DFT results

Formula & Symmetry & Case & Functional & Remark & Result \\
\hline
amorphous mixed oxide of indium, gallium and zinc in the atomic proportions 2:3:1 & - & O atom (bonded to 2 In, 1 Ga and 1 Zn; 3.88 Å from the defect) at interstitial H (charge -1; as a hydroxyl; nearest metals Ga at 2.5 Å, Ga at 2.7 Å, In at 2.8 Å, In at 3.0 Å and Ga at 3.2 Å) & r2SCAN & not checked against measurements; a learned potential made the glass; it may ionize in a larger cell; metals trap two of the electrons, and in HSE06 such forms are almost never as stable as charge +1; without the cell's charged background, about 0.2 eV higher per unit of positive charge; with the core hole its sign may differ & initial-state O 1s binding-energy shift (relative to its element's mean in the defect-free film) -0.08 eV; initial-state O 1s binding-energy shift (relative to the same atom without the defect) 0.14 eV \\
electron-impact ion-pair formation from gas-phase Rh(OAc)₃ yielding Rh(OAc)₂⁺ and OAc⁻ & - & - & PBE0-D3(BJ)//ωB97X-D3(BJ) & not checked against measurements; a ground state's spin is unsure & thermochemical threshold energy at 0 K 8.36 eV \\
a-InGaZnO₄ (cooling rate 270 K/ps) & - & O atom (bonded to 2 In, 1 Ga and 1 Zn at 1.94 to 2.36 Å), defect-free, quenched sample 5 & r2SCAN with semicore states & such values missed their lab check; a learned potential made the glass & quadrupole coupling C_Q of ¹⁷O 1.57 MHz \\
Cu & Fm-3m & under a constant hydrostatic pressure of 4 GPa, in tension along [100], other stresses relaxed, stress and strain counted from the hydrostatic state & r2SCAN & past the first instability in r2SCAN & distance between the Cu-Cu neighbours that the load stretches most (at 40% tensile strain) 2.982 Å; distance between the Cu-Cu neighbours that the load stretches most (at 42.5% tensile strain) 3.018 Å; distance between the Cu-Cu neighbours that the load stretches most (at 45% tensile strain) 3.054 Å \\
amorphous SiO2 with 4.1 OH per nm² & - & C atom (in a molecule with no bond to the surface; bonded to 2 H and 2 C) of intact adsorbed Si(nPr)Cl3, coverage 0.69 per nm² & PBEsol ΔSCF on r2SCAN+rVV10 geometries & its lab check passed, but had no case like this; one small patch, and a learned potential made the glass; the surface is metastable, as it has a lower form & core-level C 1s binding energy (from the vacuum level of the adsorbate-free surface, calibrated to one measured line) 290.17 eV \\
dissociative electron capture by gaseous IrCl₂(NH₂) to form the IrCl₂⁻ anion and neutral NH₂ & - & - & ωB97M-V//ωB97X-D3(BJ) & not checked against measurements & thermochemical threshold energy at 0 K -0.51 eV \\
aqueous cleavage of the Si-Si bond of Si(OSiH3)(SiH3)2-SiH3 (a cluster model of silicon under its native oxide) by F⁻ & - & 3 further explicit waters, etchant at 1 mol/L, associative path & PBE0-D3(BJ)/SMD//B3LYP-D4 & this method missed its lab check & Gibbs energy barrier at 25 °C (largest rise from the reactants or any minimum reached first) 101.7 kJ/mol; log10 of the Eyring rate per bond in s⁻¹ (25 °C, 1 mol/L of etchant) -5.0 \\
clean Mo(110) surface after uptake of 14.3 Br atoms/nm² & - & reaction 1/2 Br2(g) → Br(surface), 0.84 nm² cell & RPBE//r2SCAN+rVV10 & r2SCAN+rVV10 missed its lab check; a rebuilt layer, which a real surface needn't reach & mean reaction energy (from zero up to this coverage) -1.10 eV; mean reaction energy (from 10.7 per nm² up to this coverage) -0.28 eV \\
gaseous CuF(NH2) & - & name: amidofluorocopper & ωB97M-V//ωB97X-D3(BJ) & not checked against measurements; a ground state's spin is unsure & adiabatic ionization energy 9.86 eV \\
amorphous HfO₂ with 6.7 OH per 100 Å² of surface & - & reaction O-[C5H13O2Si]* + Hf(NEtMe)4 → O-Hf(NEtMe)3* + [C5H13O2Si]NEtMe* (Hf(NEtMe)4 = tetrakis(ethylmethylamido)hafnium) at a full inhibitor layer of trimethoxy(propyl)silane (bound by Si(nPr)(OMe)3 + H* → SiC5H13O2* + CH4O; 2.5 per nm²), less one molecule per cell,, 1.19 nm² cell & HSE06-D3(BJ)//r2SCAN+rVV10 & not checked against measurements; an unconfirmed saddle; one patch of a glass that a learned potential made & transition-state energy (relative to the separated reactants) 0.83 eV \\
reaction Ru(acac)(CO)* → Ru(acac)* + CO* on Ru(0001) & - & acac: acetylacetonate & r2SCAN+rVV10//rev-vdW-DF2 & this method puts whole depositions too far uphill & reaction energy (each species adsorbed separately) 0.18 eV \\
bare a-Al₂O₃ & - & Cl atom (bonded to Hf; Cl-Hf 2.35 Å) of intact adsorbed HfCl4, coverage 0.90 per nm² & HSE06 ΔSCF on r2SCAN+rVV10 geometries & its lab check passed, but had no case like this; one small patch, and a learned potential made the glass; at best metastable, as a reacted form is lower & core-level Cl 2p3/2 binding energy (from the vacuum level of the adsorbate-free surface, calibrated to one measured line) 204.11 eV \\